Simulation summary

a-InGaZnO$_4$ (low density, 5.53 g/cc), O atom (bonded to 3 Ga at 1.84 to 2.06 Å), defect-free, quenched sample 5 by r2SCAN with semicore states (remark: such values missed their lab check; a learned potential made the glass) → ¹⁷O quadrupolar coupling constant C_Q 4.79 MHz